## SrPd2Au4 (I4/mmm)
r²SCAN results
ΔHf: -0.46 eV per atom

## rhombohedral Zn3GaAlSe6 (No. 160)
PBEsol results
remark: without LO-TO splitting
highest-frequency Γ mode without LO–TO splitting: 345 1/cm